Relaxed structures from a DFT study of Sb on Si's site near the interface of Si4O5N2 on Si(001)

They can include metastable forms and reference structures, such as a clean host or a free molecule. Learned potentials proposed many of the starting structures, and made any amorphous part.

A periodic cell (H6N22O54SbSi153, net moment 1 μB), relaxed in r2SCAN:
236
Lattice="11.5491 0 0 0 11.5491 0 -0.5436 -0.5228 28.8671" pbc="T T T"
O 10.862 7.373 0.199
O 0.426 11.252 0.307
Si 9.263 4.202 0.377
O 3.317 11.306 0.351
Si 10.336 11.289 0.542
O 5.126 6.053 0.576
Si 4.561 7.571 0.641
Si 4.961 11.279 0.643
Si 2.078 3.57 0.669
O 9.516 2.656 0.768
Si 5.115 3.315 0.788
Si 9.41 7.466 1.036
Si 2.261 7.599 1.024
Si 1.86 11.328 1.145
O 5.549 8.085 1.833
Si 9.623 1.533 1.967
Si 5.417 5.25 2.022
Si 1.779 5.539 2.038
Si 9.539 9.54 2.017
Si 5.487 1.499 2.12
Si 1.843 1.814 2.249
Si 9.334 5.553 2.276
Si 5.539 9.671 2.3
Si 1.827 9.413 2.415
Si 7.575 1.686 3.301
Si 11.39 5.548 3.435
Si 7.329 5.593 3.433
Si 7.6 9.644 3.43
Si 11.404 1.804 3.499
Si 3.626 5.571 3.522
Si 11.344 9.428 3.547
Si 3.706 1.719 3.635
Si 3.7 9.556 3.764
Si 7.488 3.633 4.748
Si 7.474 7.595 4.731
Si 11.342 7.473 4.838
Si 11.372 11.401 4.845
Si 7.557 -0.084 4.866
Si 3.693 3.683 4.919
Si 11.375 3.694 4.881
Si 3.694 7.508 4.901
Si 3.645 11.444 5.064
Si 5.634 3.662 6.228
Si 9.407 3.691 6.177
Si 1.728 7.519 6.207
Si 5.627 7.544 6.218
Si 9.391 7.516 6.154
Si 9.466 11.427 6.22
Si 1.745 3.681 6.252
Si 1.681 11.412 6.288
Si 5.64 11.408 6.261
Si 9.429 9.461 7.53
Si 1.718 1.774 7.625
Si 5.614 1.76 7.612
Si 9.446 1.784 7.586
Si 1.744 5.618 7.6
Si 5.641 5.611 7.572
Si 9.411 5.616 7.557
Si 1.708 9.455 7.562
Si 5.603 9.465 7.585
Si 3.669 1.745 8.938
Si 3.694 5.622 8.937
Si 11.348 5.621 8.939
Si 3.639 9.477 8.902
Si 7.528 9.476 8.931
Si 11.348 9.474 8.917
Si 7.528 1.749 8.956
Si 11.358 1.771 8.97
Si 7.527 5.618 8.965
Si -0.184 -0.17 10.321
Si 3.649 -0.177 10.299
Si 7.516 -0.17 10.332
Si -0.182 3.686 10.305
Si 3.677 3.666 10.277
Si 7.515 3.67 10.287
Si -0.181 7.577 10.285
Si 3.654 7.581 10.279
Si 7.524 7.569 10.297
Si 1.762 3.649 11.646
Si 9.429 3.634 11.626
Si 5.593 3.674 11.638
Si 5.578 7.649 11.626
Si 9.456 7.598 11.641
Si 1.752 -0.18 11.698
Si 5.557 -0.171 11.672
Si 9.447 -0.164 11.692
Si 1.737 7.549 11.67
Si 9.471 5.603 12.848
Si 5.532 5.681 12.856
Si 5.559 1.749 13.022
Si 1.745 5.575 12.972
Si 1.736 1.746 13.068
Si 9.433 1.752 13.062
Si 1.792 9.454 13.09
Si 5.609 9.515 13.121
Si 9.44 9.487 13.085
Si 7.508 5.765 14.05
Si -0.226 5.424 14.252
Si 3.688 5.659 14.311
Si -0.196 1.7 14.444
Si 7.472 1.715 14.389
Si 3.67 1.804 14.437
Si -0.163 9.413 14.411
Si 3.704 9.451 14.531
Si 7.549 9.618 14.526
Si 7.319 3.849 15.291
Si -0.138 7.349 15.527
Si 7.519 7.539 15.596
Si 3.603 3.794 15.75
Si -0.197 -0.239 15.818
Si 3.734 -0.107 15.815
Si -0.278 3.601 15.839
Si 3.727 7.462 15.867
Si 7.615 -0.02 16.067
Si 9.054 3.843 16.757
Si 5.612 4.44 16.8
Si 9.475 7.064 16.775
Si 1.68 6.849 16.907
Si 1.744 0.196 17.006
H 1.727 1.694 17.003
Si 5.766 6.793 16.95
Si 1.69 4.355 17.061
Si 5.572 -0.047 17.316
N 9.269 5.412 17.421
Si 9.671 -0.046 17.491
O 8.291 2.742 17.787
O 1.376 7.8 18.214
O 5.353 10.104 18.212
O 6.03 3.952 18.348
N 5.637 1.339 18.434
N 9.758 7.619 18.409
O 6.257 6.975 18.512
O 9.461 10.216 18.455
O 10.219 1.088 18.574
Si 6.886 2.596 18.612
O 1.961 3.711 18.554
Si 9.675 5.997 18.955
Si 1.831 -0.055 19.33
Si 9.373 8.919 19.413
O 11.1 5.431 19.48
N 3.543 -0.113 19.612
O 3.413 8.65 19.565
Si 4.415 9.932 19.554
Si 1.802 8.354 19.661
Si 4.52 1.313 19.792
Si 7.11 7.069 19.89
N 1.03 1.479 19.95
Si 1.899 3.036 20.032
N 7.783 8.668 20.009
N 1.162 9.972 19.958
Si 10.857 1.293 20.074
O 7.378 2.336 20.122
N 8.456 5.935 20.131
N 3.466 2.524 20.565
O 1.335 7.099 20.672
O 10.369 8.994 20.743
O 7.548 -0.285 20.785
Si 0.42 5.702 20.832
O 5.404 9.709 20.815
O 10.119 2.47 20.918
H 6.118 6.849 20.943
O 10.643 -0.037 20.969
O 1.295 4.288 20.98
Si 7.011 9.76 21.058
Si -0.074 10.138 21.139
Si 7.023 1.191 21.237
N 5.344 1.148 21.345
Si 8.984 5.665 21.739
N 10.719 5.892 22.046
H 2.873 0.535 22.086
Si 3.858 1.618 22.07
O 8.587 4.171 22.21
Si 9.21 2.685 22.27
O 7.958 1.659 22.469
O 8.078 6.72 22.574
O 7.33 9.31 22.596
O 0.696 10.178 22.572
Si 7.226 7.866 23.323
O 5.634 7.499 23.372
O 3.937 2.062 23.636
O 10.107 2.515 23.587
Si 10.923 6.186 23.738
H 1.116 4.653 23.814
Si 1.048 10.826 24.042
O 10.769 7.761 24.136
O -0.046 0.428 24.231
N 0.821 5.482 24.314
O 3.22 8.173 24.338
O 2.505 -0.05 24.36
H 7.056 4.432 24.372
O 9.601 5.558 24.476
Si 4.699 7.6 24.688
Si 10.622 1.622 24.829
Si 3.569 1.062 24.908
N 7.825 7.817 24.93
N 0.873 9.518 25.118
N 7.07 5.027 25.189
Si 8.353 6.154 25.332
O 4.91 0.311 25.429
O 4.56 6.118 25.372
Si 10.895 8.819 25.366
O 9.771 9.97 25.435
Si 2.185 8.541 25.554
O 9.384 0.981 25.696
O -0.027 2.587 25.756
N 5.38 8.707 25.824
Si 1.291 5.588 25.972
Si 7.064 8.924 26.04
N 7.297 10.654 26.047
O 3.019 1.98 26.117
Si 5.679 5.23 26.167
O 1.782 7.115 26.203
Si 8.942 -0.467 26.292
O 2.406 4.506 26.404
Si 5.936 0.003 26.668
O 2.945 9.42 26.668
N 5.024 3.76 26.779
O 10.857 8.066 26.795
Si 3.337 3.326 26.993
N -0.062 5.391 27.009
N 8.849 6.233 26.965
Sb 10.58 3.58 27.225
Si 4.448 9.172 27.178
O 6.472 1.407 27.295
O 6.247 6.142 27.401
Si 10.434 6.653 27.456
O 7.454 8.463 27.56
Si 6.04 2.872 27.891
N 5.101 10.607 27.89
O 9.234 11.005 27.894
Si 7.583 6.875 27.957
O 4.371 7.959 28.233
O 7.387 3.702 28.294
O 0.347 2.83 28.46
H 1.177 7.328 28.545
N 3.074 2.996 28.697

A periodic cell (H6N22O54SbSi153, charge -1), relaxed in r2SCAN:
236
Lattice="11.5491 0 0 0 11.5491 0 -0.5436 -0.5228 28.8671" pbc="T T T"
Si 9.441 3.426 0.191
O 10.881 7.478 0.232
O 3.262 11.342 0.33
O 0.352 11.372 0.315
Si 10.259 11.457 0.529
Si 2.027 3.627 0.608
O 5.101 6.05 0.593
Si 4.905 11.276 0.625
Si 4.537 7.565 0.666
Si 5.089 3.297 0.787
O 9.86 4.758 1.047
Si 2.242 7.632 1.048
Si 9.442 7.612 1.072
Si 1.803 11.398 1.13
O 5.55 8.099 1.829
Si 9.473 1.743 1.875
Si 5.443 5.235 2.014
Si 9.512 9.693 2.015
Si 5.429 1.488 2.129
Si 1.77 5.57 2.053
Si 1.782 1.884 2.219
Si 9.484 5.718 2.325
Si 5.508 9.687 2.288
Si 1.787 9.471 2.396
Si 7.52 1.683 3.297
Si 11.306 1.883 3.413
Si 7.405 5.568 3.374
Si 7.575 9.678 3.423
Si 3.641 5.58 3.51
Si 11.454 5.657 3.549
Si 11.316 9.506 3.544
Si 3.64 1.742 3.622
Si 3.665 9.586 3.746
Si 7.477 3.636 4.73
Si 7.497 7.593 4.683
Si 11.341 -0.056 4.807
Si 7.513 -0.066 4.872
Si 3.679 3.699 4.914
Si 11.361 3.726 4.874
Si 3.693 7.53 4.88
Si 11.368 7.579 4.892
Si 3.613 -0.081 5.058
Si 9.444 -0.093 6.202
Si 1.731 3.691 6.246
Si 5.626 3.672 6.213
Si 9.393 3.709 6.167
Si 1.754 7.572 6.231
Si 5.641 7.555 6.18
Si 9.388 7.551 6.153
Si 1.648 -0.099 6.271
Si 5.608 11.42 6.262
Si 9.402 5.637 7.543
Si 9.422 9.494 7.523
Si 1.717 1.793 7.627
Si 5.606 1.774 7.606
Si 9.437 1.803 7.579
Si 1.734 5.639 7.587
Si 5.633 5.626 7.551
Si 1.711 9.502 7.571
Si 5.596 9.47 7.569
Si 3.668 1.757 8.937
Si 7.521 1.762 8.949
Si 3.687 5.634 8.922
Si 11.34 5.636 8.929
Si 3.643 9.493 8.902
Si 7.52 9.495 8.921
Si 11.342 9.489 8.912
Si 11.351 1.783 8.964
Si 7.518 5.634 8.95
Si -0.184 -0.159 10.318
Si 3.659 -0.166 10.299
Si 7.513 -0.157 10.327
Si -0.185 3.699 10.297
Si 3.676 3.68 10.27
Si 7.512 3.685 10.275
Si -0.185 7.588 10.278
Si 3.647 7.59 10.271
Si 7.52 7.583 10.284
Si 9.426 3.642 11.616
Si 1.762 3.655 11.639
Si 5.594 3.682 11.629
Si 9.452 7.603 11.633
Si 5.576 7.655 11.617
Si 1.756 -0.177 11.692
Si 5.562 -0.162 11.674
Si 9.447 -0.159 11.687
Si 1.734 7.551 11.665
Si 9.471 5.608 12.842
Si 5.535 5.687 12.848
Si 5.566 1.758 13.017
Si 1.747 5.577 12.969
Si 1.742 1.749 13.061
Si 9.435 1.758 13.054
Si 1.795 9.456 13.086
Si 5.613 9.516 13.117
Si 9.442 9.489 13.08
Si 7.509 5.764 14.046
Si -0.225 5.421 14.246
Si 3.695 5.655 14.306
Si -0.192 1.696 14.436
Si 7.478 1.716 14.386
Si 3.679 1.802 14.429
Si -0.16 9.409 14.407
Si 3.71 9.446 14.527
Si 7.553 9.613 14.523
Si 7.329 3.848 15.291
Si -0.132 7.343 15.523
Si 7.527 7.533 15.595
Si 3.617 3.789 15.746
Si -0.19 -0.243 15.815
Si 3.746 -0.11 15.807
Si -0.268 3.594 15.832
Si 3.74 7.454 15.865
Si 7.624 -0.024 16.061
Si 9.067 3.834 16.753
Si 5.626 4.43 16.806
Si 9.483 7.05 16.773
Si 1.692 6.83 16.893
Si 1.757 0.198 16.994
H 1.736 1.696 16.986
Si 5.78 6.783 16.956
Si 1.703 4.339 17.056
Si 5.584 -0.056 17.312
N 9.285 5.399 17.421
Si 9.678 -0.055 17.493
O 8.306 2.728 17.779
O 1.393 7.77 18.206
O 5.372 10.091 18.204
N 5.652 1.327 18.432
O 6.05 3.936 18.351
N 9.761 7.606 18.403
O 9.453 10.202 18.449
O 1.978 3.695 18.549
O 6.28 6.96 18.515
O 10.23 1.069 18.582
Si 6.905 2.577 18.613
Si 9.69 5.986 18.957
Si 1.852 -0.068 19.313
Si 9.376 8.904 19.409
O 11.117 5.426 19.483
O 3.435 8.633 19.549
Si 4.435 9.917 19.548
N 3.563 -0.129 19.603
Si 1.825 8.334 19.646
Si 4.539 1.299 19.795
N 1.05 1.461 19.942
Si 7.128 7.047 19.9
N 1.177 9.953 19.91
Si 1.916 3.02 20.03
N 7.794 8.65 20.02
Si 10.88 1.268 20.08
O 7.409 2.301 20.115
N 8.478 5.917 20.135
N 3.48 2.503 20.567
O 1.357 7.087 20.665
O 10.39 8.966 20.721
O 7.567 -0.313 20.816
Si 0.436 5.692 20.839
O 5.416 9.696 20.813
O 10.149 2.44 20.931
H 6.126 6.822 20.941
O 10.678 -0.071 20.963
O 1.314 4.276 20.973
Si 7.021 9.732 21.081
Si -0.043 10.099 21.11
Si 7.051 1.172 21.247
N 5.369 1.143 21.345
Si 9.008 5.649 21.75
H 2.917 0.485 22.07
Si 3.876 1.592 22.075
N 10.744 5.878 22.058
O 8.618 4.149 22.204
Si 9.249 2.669 22.291
O 7.989 1.645 22.473
O 0.772 10.082 22.512
O 8.082 6.703 22.558
O 7.318 9.268 22.615
Si 7.223 7.816 23.344
O 5.633 7.442 23.379
O 3.924 2.037 23.637
O 10.152 2.509 23.605
H 1.177 4.678 23.849
Si 10.93 6.163 23.765
Si 1.008 10.771 23.99
O -0.206 0.262 24.05
O 10.751 7.738 24.147
O 2.403 -0.007 24.338
O 3.226 8.127 24.324
N 0.81 5.462 24.372
H 7.113 4.345 24.459
O 9.588 5.539 24.46
Si 4.697 7.54 24.7
Si 10.598 1.482 24.785
Si 3.524 1.035 24.907
N 7.814 7.76 24.949
N 0.864 9.485 25.089
N 7.102 4.978 25.245
O 4.836 0.203 25.38
O 4.596 6.068 25.403
Si 8.379 6.11 25.381
Si 10.887 8.794 25.381
Si 2.187 8.523 25.534
O 9.742 9.923 25.452
O 9.274 0.917 25.578
O 0.037 2.192 25.819
N 5.361 8.646 25.836
Si 1.295 5.591 26.039
N 7.245 10.583 26.019
O 3.049 1.956 26.137
Si 7.042 8.859 26.053
Si 5.71 5.183 26.217
O 1.836 7.11 26.22
Si 8.879 11.046 26.257
O 2.433 4.491 26.377
Si 5.868 -0.085 26.623
O 2.938 9.427 26.632
N 5.042 3.72 26.807
O 10.883 8.068 26.812
Si 3.341 3.316 27.003
Sb 10.527 3.496 27.002
N 8.891 6.228 27.003
N 0.001 5.42 27.106
O 6.385 1.315 27.234
Si 4.417 9.121 27.178
O 6.292 6.065 27.469
Si 10.483 6.65 27.504
O 7.43 8.421 27.575
O 9.167 -0.5 27.86
Si 6.023 2.763 27.901
N 5.062 10.555 27.886
Si 7.62 6.842 28
O 4.318 7.905 28.218
O 0.376 2.938 28.342
O 7.44 3.364 28.381
H 1.201 7.351 28.552
N 3.059 3.015 28.706

A periodic cell (H6N22O54SbSi153, charge -1), relaxed in r2SCAN:
236
Lattice="11.5491 0 0 0 11.5491 0 -0.5436 -0.5228 28.8671" pbc="T T T"
O 10.675 4.453 0.25
O 10.918 7.38 0.22
O 0.376 11.377 0.336
O 3.294 11.352 0.331
Si 10.283 11.469 0.523
Si 2.104 3.538 0.571
O 5.152 6.057 0.615
Si 4.939 11.289 0.623
Si 4.567 7.566 0.661
Si 5.174 3.326 0.835
Si 9.275 3.932 0.824
Si 9.466 7.477 1.042
Si 2.256 7.599 1.004
Si 1.836 11.382 1.136
Si 9.516 1.805 1.888
O 5.522 8.104 1.87
Si 1.712 5.523 1.968
Si 9.523 9.616 1.978
Si 5.459 1.494 2.145
Si 5.419 5.269 2.071
Si 1.811 1.861 2.236
Si 5.507 9.7 2.3
Si 9.247 5.623 2.393
Si 1.798 9.437 2.371
Si 7.541 1.738 3.305
Si 11.334 1.871 3.438
Si 11.355 5.599 3.441
Si 7.584 9.689 3.413
Si 3.558 5.583 3.487
Si 7.268 5.687 3.53
Si 11.32 9.48 3.52
Si 3.663 1.747 3.635
Si 3.655 9.59 3.746
Si 11.343 -0.084 4.801
Si 7.452 3.68 4.763
Si 11.327 7.527 4.829
Si 7.426 7.679 4.776
Si 7.537 -0.042 4.854
Si 3.662 3.715 4.912
Si 11.349 3.732 4.865
Si 3.653 7.531 4.875
Si 3.608 -0.078 5.058
Si 5.613 -0.11 6.245
Si 9.45 -0.091 6.203
Si 1.715 3.702 6.242
Si 5.598 3.692 6.231
Si 9.386 3.721 6.17
Si 1.703 7.561 6.202
Si 5.571 7.596 6.227
Si 9.374 7.559 6.151
Si 1.641 -0.099 6.27
Si 9.392 5.648 7.546
Si 9.415 9.497 7.525
Si 1.696 1.8 7.62
Si 5.587 1.784 7.606
Si 9.428 1.81 7.575
Si 1.718 5.646 7.583
Si 5.612 5.647 7.565
Si 1.683 9.494 7.554
Si 5.564 9.509 7.59
Si 3.647 1.764 8.934
Si 7.508 1.769 8.943
Si 3.667 5.646 8.927
Si 11.328 5.644 8.929
Si 3.608 9.514 8.904
Si 7.506 9.501 8.918
Si 11.329 9.499 8.915
Si 11.337 1.791 8.964
Si 7.506 5.643 8.951
Si 3.63 -0.152 10.304
Si 7.5 -0.15 10.322
Si 11.351 -0.149 10.319
Si 3.66 3.688 10.267
Si 7.5 3.691 10.271
Si 11.352 3.707 10.297
Si 3.635 7.604 10.268
Si 7.509 7.591 10.283
Si 11.353 7.596 10.277
Si 9.413 3.648 11.614
Si 1.749 3.661 11.639
Si 5.581 3.688 11.624
Si 9.441 7.609 11.63
Si 5.564 7.662 11.613
Si 1.737 -0.165 11.699
Si 5.546 -0.157 11.666
Si 9.432 -0.152 11.684
Si 1.723 7.561 11.662
Si 9.461 5.614 12.839
Si 5.526 5.694 12.843
Si 5.554 1.762 13.011
Si 1.738 5.586 12.965
Si 1.728 1.759 13.064
Si 9.424 1.764 13.052
Si 1.785 9.462 13.083
Si 5.602 9.522 13.112
Si 9.431 9.494 13.075
Si 7.5 5.77 14.044
Si -0.234 5.424 14.242
Si 3.686 5.663 14.3
Si -0.205 1.7 14.436
Si 7.467 1.72 14.381
Si 3.669 1.807 14.425
Si -0.169 9.41 14.398
Si 3.7 9.45 14.523
Si 7.543 9.617 14.518
Si 7.32 3.853 15.286
Si -0.138 7.347 15.516
Si 7.521 7.539 15.595
Si 3.608 3.795 15.737
Si -0.196 -0.246 15.803
Si 3.738 -0.107 15.8
Si -0.278 3.598 15.83
Si 3.735 7.459 15.862
Si 7.617 -0.023 16.054
Si 9.058 3.838 16.75
Si 5.615 4.436 16.797
Si 9.481 7.057 16.771
Si 1.686 6.836 16.888
Si 1.748 0.192 16.987
H 1.723 1.69 16.98
Si 1.698 4.343 17.049
Si 5.776 6.788 16.956
Si 5.578 -0.057 17.303
N 9.281 5.404 17.414
Si 9.675 -0.068 17.478
O 8.298 2.731 17.775
O 1.388 7.781 18.198
O 5.37 10.089 18.195
O 6.036 3.938 18.34
N 5.642 1.326 18.42
N 9.775 7.608 18.401
O 9.454 10.196 18.441
O 1.984 3.69 18.535
O 6.28 6.957 18.514
O 10.238 1.055 18.559
Si 6.892 2.58 18.602
Si 9.701 5.985 18.949
Si 1.849 -0.074 19.307
Si 9.388 8.904 19.41
O 11.129 5.423 19.467
O 3.436 8.628 19.538
Si 4.435 9.912 19.54
N 3.559 -0.136 19.594
Si 1.825 8.334 19.641
Si 4.532 1.292 19.787
N 1.05 1.459 19.926
Si 7.138 7.044 19.895
N 1.18 9.951 19.917
Si 1.919 3.015 20.017
N 7.803 8.646 20.012
Si 10.879 1.264 20.058
O 7.381 2.309 20.107
N 8.489 5.917 20.127
N 3.482 2.501 20.557
O 1.366 7.081 20.654
O 10.395 8.977 20.727
O 7.562 -0.312 20.787
Si 0.448 5.683 20.827
O 5.42 9.685 20.801
O 10.115 2.444 20.862
H 6.142 6.817 20.942
O 10.693 -0.062 20.969
O 1.319 4.266 20.957
Si 7.026 9.733 21.065
Si -0.031 10.105 21.127
Si 7.035 1.167 21.231
N 5.355 1.12 21.335
Si 9.025 5.645 21.739
N 10.759 5.867 22.043
H 2.882 0.512 22.072
Si 3.872 1.592 22.07
Si 9.233 2.661 22.236
O 8.613 4.149 22.184
O 7.971 1.646 22.451
O 0.791 10.083 22.529
O 8.117 6.709 22.553
O 7.337 9.278 22.6
Si 7.263 7.828 23.334
O 5.677 7.441 23.384
O 10.171 2.474 23.505
O 3.961 2.026 23.634
Si 10.977 6.137 23.749
H 1.025 4.493 23.905
Si 1.089 10.76 24.009
O -0.063 0.308 24.085
O 10.825 7.709 24.148
N 0.871 5.41 24.312
O 3.284 8.122 24.34
O 2.519 -0.068 24.365
H 7.134 4.36 24.429
O 9.634 5.514 24.448
Si 10.724 1.569 24.734
Si 4.757 7.544 24.713
Si 3.603 1.027 24.918
N 7.873 7.777 24.931
N 0.924 9.466 25.103
N 7.138 4.988 25.22
O 4.949 0.254 25.4
O 4.643 6.075 25.42
Si 8.421 6.113 25.35
Si 10.952 8.759 25.392
Si 2.235 8.486 25.546
O 9.818 9.9 25.477
O 9.453 0.931 25.579
O 0.157 2.49 25.572
N 5.432 8.667 25.835
Si 1.347 5.52 25.982
Si 7.119 8.892 26.04
N 7.334 10.622 26.023
Si 8.984 -0.472 26.24
O 3.129 1.945 26.151
Si 5.764 5.184 26.218
O 1.843 7.055 26.176
O 2.518 4.478 26.391
Si 5.964 -0.041 26.655
O 2.986 9.364 26.668
O 10.948 7.99 26.807
N 5.137 3.717 26.85
Si 3.427 3.299 27.023
N 0.019 5.311 27.026
N 8.927 6.21 26.97
Sb 10.664 3.428 27.16
Si 4.49 9.129 27.183
O 6.491 1.344 27.312
O 6.339 6.08 27.459
Si 10.521 6.567 27.484
O 7.508 8.436 27.558
O 9.235 -0.451 27.851
N 5.115 10.579 27.887
Si 6.145 2.804 27.978
Si 7.673 6.85 27.966
O 0.641 2.662 28.168
O 4.42 7.921 28.242
O 7.564 3.423 28.497
H 1.222 7.358 28.512
N 3.167 3.006 28.733

A periodic cell (H6N22O54SbSi153, net moment 1 μB), relaxed in r2SCAN:
236
Lattice="11.5491 0 0 0 11.5491 0 -0.5436 -0.5228 28.8671" pbc="T T T"
O 10.893 7.437 0.199
Si 9.33 3.384 0.313
O 3.278 11.334 0.324
O 0.373 11.367 0.314
Si 10.281 11.413 0.526
O 5.107 6.033 0.585
Si 4.921 11.26 0.621
Si 2.059 3.609 0.672
Si 4.553 7.552 0.654
Si 5.084 3.287 0.791
Si 2.259 7.618 1.037
O 9.888 4.713 1.051
Si 9.457 7.587 1.052
Si 1.825 11.38 1.131
O 5.561 8.082 1.822
Si 9.484 1.667 1.913
Si 5.454 5.227 2.012
Si 9.535 9.659 2.014
Si 5.431 1.474 2.124
Si 1.794 5.569 2.071
Si 1.81 1.855 2.247
Si 9.508 5.71 2.33
Si 5.522 9.671 2.283
Si 1.804 9.454 2.392
Si 7.508 1.682 3.307
Si 11.333 1.878 3.433
Si 7.421 5.56 3.368
Si 7.589 9.662 3.415
Si 3.664 5.574 3.522
Si 11.337 9.492 3.545
Si 3.664 1.729 3.644
Si 11.473 5.651 3.558
Si 3.682 9.573 3.744
Si 7.489 3.637 4.737
Si 7.512 7.584 4.683
Si 11.35 -0.072 4.814
Si 7.533 -0.083 4.868
Si 3.692 3.693 4.924
Si 11.371 3.724 4.886
Si 3.707 7.525 4.887
Si 11.381 7.573 4.901
Si 3.628 11.45 5.064
Si 9.455 -0.1 6.208
Si 5.637 3.671 6.221
Si 9.402 3.704 6.175
Si 5.655 7.549 6.182
Si 9.398 7.545 6.157
Si 1.766 7.566 6.236
Si 1.66 -0.104 6.275
Si 1.743 3.688 6.254
Si 5.624 11.415 6.261
Si 9.409 5.634 7.55
Si 9.429 9.488 7.528
Si 1.723 1.789 7.63
Si 5.616 1.77 7.608
Si 9.443 1.798 7.583
Si 1.742 5.636 7.592
Si 5.643 5.624 7.557
Si 1.718 9.497 7.573
Si 5.612 9.466 7.57
Si 3.676 1.756 8.938
Si 3.695 5.633 8.925
Si 11.347 5.633 8.933
Si 3.653 9.495 8.899
Si 7.529 9.492 8.927
Si 11.349 9.486 8.915
Si 7.527 1.76 8.954
Si 11.357 1.78 8.966
Si 7.525 5.632 8.956
Si -0.182 -0.161 10.319
Si 3.663 -0.166 10.299
Si 7.517 -0.158 10.331
Si -0.182 3.697 10.299
Si 3.68 3.679 10.271
Si 7.514 3.683 10.279
Si -0.183 7.586 10.28
Si 3.652 7.591 10.269
Si 7.524 7.582 10.289
Si 9.428 3.642 11.619
Si 1.764 3.655 11.639
Si 5.595 3.683 11.633
Si 9.455 7.604 11.635
Si 5.577 7.656 11.618
Si 1.759 -0.175 11.69
Si 5.564 -0.161 11.675
Si 9.449 -0.158 11.689
Si 1.738 7.553 11.663
Si 9.47 5.609 12.843
Si 5.533 5.689 12.85
Si 5.562 1.758 13.019
Si 1.746 5.58 12.967
Si 1.741 1.75 13.06
Si 9.434 1.759 13.056
Si 1.795 9.458 13.083
Si 5.611 9.519 13.117
Si 9.441 9.491 13.08
Si 7.508 5.767 14.046
Si -0.226 5.425 14.245
Si 3.69 5.66 14.306
Si -0.194 1.7 14.436
Si 7.475 1.719 14.385
Si 3.673 1.805 14.431
Si -0.16 9.412 14.402
Si 3.706 9.45 14.526
Si 7.55 9.617 14.521
Si 7.321 3.851 15.288
Si -0.136 7.35 15.52
Si 7.519 7.539 15.593
Si 3.607 3.794 15.745
Si -0.196 -0.242 15.809
Si 3.736 -0.107 15.808
Si -0.275 3.599 15.831
Si 3.729 7.461 15.864
Si 7.615 -0.021 16.059
Si 9.058 3.84 16.749
Si 5.615 4.436 16.801
Si 9.477 7.061 16.766
Si 1.681 6.844 16.899
Si 5.768 6.788 16.948
Si 1.746 0.195 16.996
H 1.728 1.693 16.995
Si 1.694 4.351 17.053
Si 5.574 -0.053 17.311
N 9.276 5.408 17.412
Si 9.668 -0.053 17.48
O 8.296 2.74 17.782
O 1.374 7.788 18.209
O 5.358 10.097 18.208
O 6.036 3.943 18.348
N 5.64 1.333 18.428
N 9.755 7.616 18.401
O 9.445 10.213 18.449
O 1.966 3.706 18.547
O 6.258 6.965 18.511
O 10.224 1.081 18.559
Si 6.892 2.586 18.607
Si 9.681 5.993 18.946
Si 1.836 -0.061 19.318
Si 9.365 8.914 19.405
O 11.106 5.428 19.473
Si 4.418 9.923 19.548
N 3.547 -0.122 19.605
O 3.414 8.643 19.554
Si 1.804 8.346 19.652
Si 4.524 1.305 19.786
N 1.034 1.472 19.94
Si 7.114 7.052 19.888
N 1.162 9.965 19.942
Si 1.904 3.028 20.024
N 7.781 8.653 20.012
Si 10.862 1.286 20.058
O 7.389 2.308 20.113
N 8.464 5.922 20.122
N 3.469 2.514 20.561
O 1.338 7.094 20.668
O 10.366 8.987 20.73
O 7.549 -0.312 20.805
Si 0.426 5.694 20.826
O 5.399 9.694 20.814
O 10.123 2.463 20.901
H 6.125 6.826 20.942
O 10.644 -0.043 20.953
O 1.303 4.281 20.973
Si 7.004 9.734 21.069
Si -0.077 10.129 21.118
Si 7.027 1.171 21.235
N 5.348 1.14 21.34
Si 8.994 5.646 21.728
N 10.726 5.87 22.043
H 2.879 0.517 22.073
Si 3.86 1.604 22.064
O 8.589 4.155 22.2
Si 9.214 2.672 22.252
O 7.966 1.644 22.462
O 8.091 6.695 22.57
O 7.31 9.269 22.606
O 0.692 10.161 22.55
Si 7.226 7.819 23.329
O 5.64 7.427 23.379
O 3.929 2.042 23.635
O 10.119 2.501 23.566
Si 10.925 6.16 23.738
H 1.179 4.683 23.788
Si 1.031 10.799 24.023
O 10.751 7.737 24.122
O -0.085 0.38 24.222
O 2.47 -0.053 24.341
N 0.822 5.463 24.325
O 3.228 8.108 24.329
H 7.073 4.394 24.399
O 9.613 5.522 24.485
Si 4.705 7.533 24.695
Si 10.58 1.575 24.803
Si 3.553 1.032 24.897
N 7.826 7.763 24.936
N 0.874 9.482 25.087
N 7.103 4.967 25.232
Si 10.892 8.796 25.348
O 4.875 0.23 25.386
O 4.595 6.062 25.407
Si 8.373 6.111 25.358
O 9.769 9.949 25.426
Si 2.188 8.508 25.532
O 9.313 0.955 25.638
O -0.079 2.504 25.777
N 5.373 8.648 25.823
Si 1.304 5.571 25.981
Si 7.055 8.859 26.043
N 7.271 10.585 26.019
O 3.033 1.942 26.127
Si 5.711 5.172 26.209
O 1.806 7.092 26.208
Si 8.904 11.053 26.256
O 2.42 4.473 26.377
Si 5.892 -0.089 26.628
O 2.942 9.396 26.642
N 5.04 3.703 26.799
O 10.873 8.054 26.777
Si 3.338 3.299 26.997
N -0.029 5.388 27.034
N 8.878 6.21 26.987
Sb 10.57 3.554 27.176
Si 4.431 9.111 27.171
O 6.414 1.305 27.256
O 6.295 6.038 27.47
Si 10.462 6.648 27.467
O 7.433 8.409 27.565
Si 6.003 2.746 27.9
N 5.075 10.546 27.878
O 9.192 11.035 27.861
Si 7.614 6.831 27.991
O 4.348 7.89 28.208
O 0.348 2.879 28.445
O 7.425 3.353 28.405
H 1.205 7.314 28.541
N 3.053 3.003 28.702
